According to hybrid DFT (HSE06), Ni3AgSn2Sb (Cm, No. 8) ((100)-plane biaxial strain: +3%) has a DOS within ~0.2 eV of EF of 0.308 states/eV per atom, a strain-induced change in total energy of 14.91 meV atom⁻¹ and a mean in-plane stress (negative in compression) of 4.318 GPa.